formula & system & theory & remark & result \\
\hline
gas-phase reaction GeCl3(NCO) → GeCl3 + NCO & - & a collision-limit estimate on ωB97M-V//PBE0-D3(BJ) & not checked against measurements & log10 k_∞ (s⁻¹), upper bound, 200 °C -22.9; log10 k_∞ (s⁻¹), upper bound, 300 °C -15.7; log10 k_∞ (s⁻¹), upper bound, 400 °C -10.6 \\
the gas-phase reaction BF3(thf) → BF3 + THF & thf: tetrahydrofuran & a collision-limit estimate on ωB97M-V//PBE0-D3(BJ) & not checked against measurements & log10 k_∞ (s⁻¹), upper bound, 200 °C 10.4; log10 k_∞ (s⁻¹), upper bound, 300 °C 11.8; log10 k_∞ (s⁻¹), upper bound, 400 °C 12.7 \\
gas-phase reaction GaMe2(SiH3) → GaMe2 + SiH3 & - & a collision-limit estimate on ωB97M-V//PBE0-D3(BJ) & not checked against measurements & log10 k_∞ (s⁻¹), upper bound, 200 °C -14.4; log10 k_∞ (s⁻¹), upper bound, 300 °C -8.8; log10 k_∞ (s⁻¹), upper bound, 400 °C -4.9 \\
the gas-phase reaction RuF6 → RuF5 + F & - & a collision-limit estimate on r²SCAN-D4//PBE0-D3(BJ) & not checked against measurements & log10 k_∞ (s⁻¹), upper bound, 200 °C -8.5; log10 k_∞ (s⁻¹), upper bound, 300 °C -4.0; log10 k_∞ (s⁻¹), upper bound, 400 °C -0.8 \\
gas-phase reaction FeCpH(CO)2 → FeH(CO)2 + Cp & - & a collision-limit estimate on r²SCAN-D4//PBE0-D3(BJ) & not checked against measurements; a ground state's spin is unsure & log10 k_∞ (s⁻¹), upper bound, 200 °C -27.1; log10 k_∞ (s⁻¹), upper bound, 300 °C -18.3; log10 k_∞ (s⁻¹), upper bound, 400 °C -12.2 \\
gas-phase reaction AlCl2(OMe) → AlCl2 + OMe & - & a collision-limit estimate on CCSD(T)//PBE0-D3(BJ) & not checked against measurements & log10 k_∞ (s⁻¹), upper bound, 200 °C -34.2; log10 k_∞ (s⁻¹), upper bound, 300 °C -25.0; log10 k_∞ (s⁻¹), upper bound, 400 °C -18.6 \\
gas-phase reaction Ge(hmds)2 → Ge(hmds) + hmds & hmds: bis(trimethylsilyl)amido & a collision-limit estimate on r²SCAN-D4//PBE0-D3(BJ) & not checked against measurements & log10 k_∞ (s⁻¹), upper bound, 200 °C -13.0; log10 k_∞ (s⁻¹), upper bound, 300 °C -6.8; log10 k_∞ (s⁻¹), upper bound, 400 °C -2.4 \\
gas-phase reaction Mg(dmae)2 → Mg(dmae) + dmae & dmae: 2-dimethylaminoethoxo & a collision-limit estimate on CCSD(T)//PBE0-D3(BJ) & not checked against measurements & log10 k_∞ (s⁻¹), upper bound, 200 °C -34.3; log10 k_∞ (s⁻¹), upper bound, 300 °C -24.6; log10 k_∞ (s⁻¹), upper bound, 400 °C -17.7 \\
gas-phase reaction Y(SiH3)3 → Y(SiH3)2 + SiH3 & - & a collision-limit estimate on ωB97M(2)//PBE0-D3(BJ) & not checked against measurements & log10 k_∞ (s⁻¹), upper bound, 200 °C -9.1; log10 k_∞ (s⁻¹), upper bound, 300 °C -4.6; log10 k_∞ (s⁻¹), upper bound, 400 °C -1.4 \\
gas-phase reaction ZrCp2(NEtMe)2 → ZrCp2(NEtMe) + NEtMe & - & a collision-limit estimate on ωB97M(2)//PBE0-D3(BJ) & not checked against measurements & log10 k_∞ (s⁻¹), upper bound, 200 °C -11.3; log10 k_∞ (s⁻¹), upper bound, 300 °C -5.7; log10 k_∞ (s⁻¹), upper bound, 400 °C -1.7 \\
the gas-phase reaction WI6 → WI5 + I & - & a collision-limit estimate on ωB97M(2)//PBE0-D3(BJ) & not checked against measurements; at the collision or kT/h limit & log10 k_∞ (s⁻¹), upper bound, 400 °C 13.1 \\
gas-phase reaction Ru(CO)4(PEt3) → Ru(CO)4 + PEt3 & - & a collision-limit estimate on ωB97M(2)//PBE0-D3(BJ) & not checked against measurements & log10 k_∞ (s⁻¹), upper bound, 200 °C -3.2; log10 k_∞ (s⁻¹), upper bound, 300 °C 0.8; log10 k_∞ (s⁻¹), upper bound, 400 °C 3.6 \\
the gas-phase reaction Mg(vinyl)2 → Mg(vinyl) + vinyl & - & a collision-limit estimate on r²SCAN-D4//PBE0-D3(BJ) & not checked against measurements & log10 k_∞ (s⁻¹), upper bound, 200 °C -11.6; log10 k_∞ (s⁻¹), upper bound, 300 °C -6.4; log10 k_∞ (s⁻¹), upper bound, 400 °C -2.7 \\
gas-phase reaction TiEt2 → TiEt + Et & - & a collision-limit estimate on ωB97M(2)//PBE0-D3(BJ) & not checked against measurements; a ground state's spin is unsure & log10 k_∞ (s⁻¹), upper bound, 200 °C -7.4; log10 k_∞ (s⁻¹), upper bound, 300 °C -2.7; log10 k_∞ (s⁻¹), upper bound, 400 °C 0.5 \\
gas-phase reaction ZnCl(SMe) → ZnCl + SMe & - & a collision-limit estimate on ωB97M(2)//PBE0-D3(BJ) & not checked against measurements & log10 k_∞ (s⁻¹), upper bound, 200 °C -17.8; log10 k_∞ (s⁻¹), upper bound, 300 °C -11.6; log10 k_∞ (s⁻¹), upper bound, 400 °C -7.3 \\
gas-phase reaction BiH2(OEt) → BiH2 + OEt & - & a collision-limit estimate on PBE0-D3(BJ) & not checked against measurements & log10 k_∞ (s⁻¹), upper bound, 200 °C -4.8; log10 k_∞ (s⁻¹), upper bound, 300 °C -0.7; log10 k_∞ (s⁻¹), upper bound, 400 °C 2.2 \\
gas-phase reaction [MoOF4]2 → 2 MoOF4 & - & a collision-limit estimate on PBE0-D3(BJ) & not checked against measurements; at the collision or kT/h limit & log10 k_∞ (s⁻¹), upper bound, 200 °C 13.0; log10 k_∞ (s⁻¹), upper bound, 300 °C 13.1; log10 k_∞ (s⁻¹), upper bound, 400 °C 13.1 \\
gas-phase reaction BCl(OiPr)2 → BCl(OiPr) + OiPr & - & a collision-limit estimate on CCSD(T)//PBE0-D3(BJ) & not checked against measurements & log10 k_∞ (s⁻¹), upper bound, 200 °C -42.4; log10 k_∞ (s⁻¹), upper bound, 300 °C -31.4; log10 k_∞ (s⁻¹), upper bound, 400 °C -23.7 \\
the gas-phase reaction InCl2(NSi2H6) → InCl2 + NSi2H6 & NSi2H6: disilylamido & a collision-limit estimate on r²SCAN-D4//PBE0-D3(BJ) & not checked against measurements & log10 k_∞ (s⁻¹), upper bound, 200 °C -11.8; log10 k_∞ (s⁻¹), upper bound, 300 °C -6.3; log10 k_∞ (s⁻¹), upper bound, 400 °C -2.5 \\
the gas-phase reaction Si(NMe2)(OH)3 → Si(OH)3 + NMe2 & - & a collision-limit estimate on r²SCAN-D4//PBE0-D3(BJ) & not checked against measurements & log10 k_∞ (s⁻¹), upper bound, 200 °C -22.9; log10 k_∞ (s⁻¹), upper bound, 300 °C -15.5; log10 k_∞ (s⁻¹), upper bound, 400 °C -10.3 \\
gas-phase reaction [ZnH(NEtMe)]2 → 2 ZnH(NEtMe) & - & a collision-limit estimate on ωB97M-V//PBE0-D3(BJ) & not checked against measurements; unsure, as CCSD(T) disagrees & log10 k_∞ (s⁻¹), upper bound, 200 °C 4.5; log10 k_∞ (s⁻¹), upper bound, 300 °C 7.2; log10 k_∞ (s⁻¹), upper bound, 400 °C 9.0 \\
the gas-phase reaction SiH2I2 → SiH2I + I & - & a collision-limit estimate on PBE0-D3(BJ) & not checked against measurements & log10 k_∞ (s⁻¹), upper bound, 200 °C -15.4; log10 k_∞ (s⁻¹), upper bound, 300 °C -9.8; log10 k_∞ (s⁻¹), upper bound, 400 °C -5.8 \\
gas-phase reaction AlCl2(OiPr) → AlCl(OiPr) + Cl & - & a collision-limit estimate on PBE0-D3(BJ) & not checked against measurements & log10 k_∞ (s⁻¹), upper bound, 200 °C -35.5; log10 k_∞ (s⁻¹), upper bound, 300 °C -26.3; log10 k_∞ (s⁻¹), upper bound, 400 °C -19.9 \\
gas-phase reaction Ag(hfac)(NMe3) → Ag(hfac) + NMe3 & hfac: hexafluoroacetylacetonato & a collision-limit estimate on ωB97M-V//PBE0-D3(BJ) & not checked against measurements & log10 k_∞ (s⁻¹), upper bound, 200 °C 6.3; log10 k_∞ (s⁻¹), upper bound, 300 °C 8.4; log10 k_∞ (s⁻¹), upper bound, 400 °C 9.9 \\
gas-phase reaction AgI → Ag + I & - & a collision-limit estimate on CCSD(T)//PBE0-D3(BJ) & not checked against measurements & log10 k_∞ (s⁻¹), upper bound, 200 °C -11.1; log10 k_∞ (s⁻¹), upper bound, 300 °C -6.7; log10 k_∞ (s⁻¹), upper bound, 400 °C -3.6 \\
the gas-phase reaction InHBr2 → InHBr + Br & - & a collision-limit estimate on ωB97M(2)//PBE0-D3(BJ) & not checked against measurements & log10 k_∞ (s⁻¹), upper bound, 200 °C -20.2; log10 k_∞ (s⁻¹), upper bound, 300 °C -13.8; log10 k_∞ (s⁻¹), upper bound, 400 °C -9.2 \\
gas-phase reaction [Be(NH2)2]2 → 2 Be(NH2)2 & - & a collision-limit estimate on ωB97M(2)//PBE0-D3(BJ) & not checked against measurements & log10 k_∞ (s⁻¹), upper bound, 200 °C -3.7; log10 k_∞ (s⁻¹), upper bound, 300 °C 0.2; log10 k_∞ (s⁻¹), upper bound, 400 °C 2.9 \\
gas-phase reaction AsFCl2 → AsCl2 + F & - & a collision-limit estimate on r²SCAN-D4//PBE0-D3(BJ) & not checked against measurements & log10 k_∞ (s⁻¹), upper bound, 200 °C -31.4; log10 k_∞ (s⁻¹), upper bound, 300 °C -23.0; log10 k_∞ (s⁻¹), upper bound, 400 °C -17.1 \\
the gas-phase reaction VCl3(NEt2) → VCl3 + NEt2 & - & a collision-limit estimate on ωB97M-V//PBE0-D3(BJ) & not checked against measurements; unsure, as CCSD(T) disagrees & log10 k_∞ (s⁻¹), upper bound, 200 °C -7.5; log10 k_∞ (s⁻¹), upper bound, 300 °C -2.8; log10 k_∞ (s⁻¹), upper bound, 400 °C 0.5 \\
gas-phase reaction TeH → Te + H & - & a collision-limit estimate on ωB97M-V//PBE0-D3(BJ) & not checked against measurements; spin-orbit coupling is treated only roughly & log10 k_∞ (s⁻¹), upper bound, 200 °C -15.1; log10 k_∞ (s⁻¹), upper bound, 300 °C -9.8; log10 k_∞ (s⁻¹), upper bound, 400 °C -6.1 \\
gas-phase reaction Pd(C5Me5)2 → Pd(C5Me5) + C5Me5 & - & a collision-limit estimate on PBE0-D3(BJ) & not checked against measurements; a ground state's spin is unsure & log10 k_∞ (s⁻¹), upper bound, 200 °C -5.5; log10 k_∞ (s⁻¹), upper bound, 300 °C -0.7; log10 k_∞ (s⁻¹), upper bound, 400 °C 2.7 \\
gas-phase reaction InMe3(OH2) → InMe3 + H2O & - & a collision-limit estimate on CCSD(T)//PBE0-D3(BJ) & not checked against measurements; at the collision or kT/h limit & log10 k_∞ (s⁻¹), upper bound, 400 °C 13.1 \\